PBEsol on HSE06 geometries gives the P-Si pair (P_In–Si_In) in zinc-blende InP (charge +2, spin 1/2, about Cs symmetry, nucleus: P with 1 Si at 2.28 Å and 2 In at 2.62 Å, with the most spin) (remark: the isotropic part lacks core polarization; in a test radical the isotropic part was over 25% off the all-electron value) an isotropic ³¹P hyperfine coupling a of 605 MHz and an axial ³¹P hyperfine coupling b (A∥ = a + 2b) of 92.5 MHz. DD-PBE0 on HSE06 geometries gives the Zn-Zn pair (Zn_Ga–Zn_Ga) in zinc-blende GaP (charge -1, spin 1/2, about C2v symmetry, nucleus: P with 4 Ga at 2.36 to 2.38 Å, 7.7 Å from the atom with the most spin, mean of 2 alike) (remark: probably depends on the cell's size; the isotropic part lacks core polarization) an isotropic ³¹P hyperfine coupling a of 7.85 MHz and an axial ³¹P hyperfine coupling b (A∥ = a + 2b) of 11.0 MHz.